[r2SCAN ΔSCF on r2SCAN+rVV10 geometries] SiO2(101) (α-cristobalite, single SiOH: 4.9 nm⁻²), V atom (in Cl2H2O2V; bonded to 2 O and 2 Cl, and to O of the surface) of the adsorbed product of the step O-VOCl2* + H2O → O-VCl2(OH)2* (earlier: VOCl3 binds at O-H and loses Cl as HCl), adsorption density 0.61 nm⁻² (remark: not checked against measurements; the product may have lower forms; less sure for a transition metal in a compound): V 2p3/2 initial-state CLS relative to the V bonded to O and 3 Cl in the free VOCl3 molecule = 0.81 eV